First-principles data

C4H4CuN4O6 (Pmna) was studied in r2SCAN+rVV10, where its avg. spin mag. moment per Cu (own + induced) equals 1 μB.

Within DFT-r2SCAN, intermetallic Mg6Rh2Ir (P-3m1) is found to have a volume-normalised absorption cross-section of a small spherical particle in water over 400–700 nm of 22 μm²/μm³ and a volume-normalised absorption cross-section of a small spherical particle in water over 700–1350 nm of 5.5 μm²/μm³.

HfGeTe (P4/nmm) was studied in DFT-r2SCAN, where its distance between nearest germanium atoms equals 2.74 Å, its nearest-neighbour Hf–Ge distance equals 2.85 Å and its nearest-neighbour Hf–Te distance equals 2.96 Å.

CsAgSb2Cl8 (P-1) was studied in r2SCAN+rVV10, where its mean net atomic charge of Cs from Bader analysis equals 0.89 e, its mean net atomic charge of Ag from Bader analysis equals 0.60 e, its mean net atomic charge of Sb from Bader analysis equals 1.67 e and its mean net atomic charge of Cl from Bader analysis equals -0.60 e.